DFT results

r²SCAN gives VRuRhPt (Pmmm) a states at the Fermi level of 0.48 per eV per atom.
r²SCAN predicts that MgWB4 (Immm) has a mean Bader basin volume (Mg) of 4.4 Å³, a mean Bader basin volume (W) of 13.1 Å³ and a mean Bader basin volume (B) of 8.8 Å³.
r²SCAN predicts that Na2CeO3 (C2/m) has a field gradient Vzz (Ce) of 12.9 ×10²¹ V/m² and a field gradient's asymmetry (Ce) of 0.12.
r²SCAN+rVV10 predicts that C10H16ClN3O3 (P-1) has a field gradient Vzz (Cl) of -3.02 ×10²¹ V/m², a field gradient's asymmetry (Cl) of 0.93, a quadrupole coupling size (Cl) of 5.96 MHz and a highest NQR line (Cl) of 3.38 MHz.
r²SCAN+rVV10 predicts that Cs3CaSn2Br9 (P-3m1) has a formation energy of -1.64 eV/atom.
r²SCAN gives ScCoC2 (Amm2) (remark: metallic, and in good metals electrons carry most of the heat) an electronic thermal conductivity by Wiedemann Franz at 300 K (PBEsol) of 24 W/(m K), a bulk over shear modulus of 1.87, a longitudinal sound speed of 8.07 km/s, a transverse sound speed of 4.51 km/s, a mean sound speed of 5.02 km/s, a Debye temperature of 684 K and a minimum lattice thermal conductivity of 2.0 W/(m K).
r²SCAN predicts that TiMo4 (R-3m) (remark: metallic, and in good metals electrons carry most of the heat) has an electronic thermal conductivity by Wiedemann Franz at 300 K of 97 W/(m K), a bulk over shear modulus of 2.40, a longitudinal sound speed of 6.35 km/s, a transverse sound speed of 3.28 km/s, a mean sound speed of 3.68 km/s, a Debye temperature of 438 K and a minimum lattice thermal conductivity of 1.2 W/(m K).
HSE gives Na2AgAs (Cmcm) a calculated least direct gap of 1.25 eV and a calculated band gap with spin-orbit coupling of 1.23 eV.
r²SCAN+rVV10 gives AgMnTe3 (C2/c) a mean Bader charge (Ag) of 0.15 e, a mean Bader charge (Mn) of 0.92 e and a mean Bader charge (Te) of -0.36 e.
r²SCAN predicts that ScZrFeNi (F-43m) has an interband ε2 (0.5 eV) of 61, an interband ε2 (0.75 eV) of 38, an interband ε2 (1 eV) of 31, an interband ε2 (1.25 eV) of 23, an interband ε2 (1.5 eV) of 18 and an interband ε2 (2 eV) of 18.
r²SCAN+U gives ZnMnF4 (Pnc2) an elastic constant (C11) of 141 GPa, an elastic constant (C12) of 86.5 GPa, an elastic constant (C13) of 64.3 GPa, an elastic constant (C22) of 121 GPa, an elastic constant (C23) of 83.8 GPa and an elastic constant (C33) of 121 GPa.
r²SCAN gives LiLaZn2Ge2 (P-3m1) a colour CIELAB (L*) of 75, a colour CIELAB (a*) of 0.00, a colour CIELAB (b*) of 0.00 and a colour CIELAB (C*) of 0.00.
r²SCAN+rVV10 predicts that Ca9Sb3N2 (P-3m1) has a formation energy of -1.14 eV/atom.
r²SCAN+U gives BaCu3V2O8(OH)2 (P-1) an energy above hull of 0.0 meV/atom and a density of 4.67 g/cm³. Experiment gives BaCu3V2O8(OH)2 (vesignieite) a density of 4.682 g/cm³ (single crystal, calculated specific gravity, X-ray cell).
r²SCAN predicts that MnCo2AuN (P4/mmm) (remark: metallic, and in good metals electrons carry most of the heat) has a bulk over shear modulus of 2.15, a longitudinal sound speed of 5.27 km/s, a transverse sound speed of 2.82 km/s, a mean sound speed of 3.15 km/s, a Debye temperature of 414 K and a minimum lattice thermal conductivity of 1.2 W/(m K).
r²SCAN gives CaPd4Ga2Al (R-3m) a reflectance (450 nm) of 45 %, a reflectance (550 nm) of 64 %, a reflectance (633 nm) of 70 % and a reflectance (650 nm) of 71 %.